First-principles data

carbon (Fd-3m), manganese on a lattice site, charge +1, spin 1, about C3v symmetry, nucleus: C with 4 C at 1.54 Å, 3.56 Å from the atom with the most spin, mean of 6 alike | PBEsol on HSE06 geometries | isotropic ¹³C hyperfine coupling constant 0.13 MHz | anisotropic ¹³C HFC A_aniso (A∥ = A_iso + 2A_aniso) 0.48 MHz | Voronoi atomic spin population ρ 0.000 electrons
4H-carborundum, boron on the silicon site complexed with magnesium on the silicon site (B_Si–Mg_Si), 4H polytype, charge -2, spin 1/2, on the quasi-cubic site of Si and the quasi-cubic site of Si, about C1 symmetry, nucleus: C with 4 Si at 1.87 to 1.90 Å, 2.88 Å from the atom with the most spin | r²SCAN on HSE06 geometries (remark: in a test radical the isotropic part was over 25% off the all-electron value) | isotropic ¹³C hyperfine coupling constant 17.0 MHz | anisotropic ¹³C HFC A_aniso (A∥ = A_iso + 2A_aniso) 6.61 MHz